Computed values

Ag2MgGeSe4 (Pc); r2SCANh; volume 25.8 Å³/atom
BSc4Se3 (No. 166); DFT-r2SCAN; net magnetic moment μ 0.00 Bohr magnetons per atom
CuKSe2 (No. 47); rev-vdW-DF2; volume 26.9 Å³/atom
WC-type HfS (P-6m2); r2SCAN+rVV10; theoretical VBM–CBM gap 0.00 eV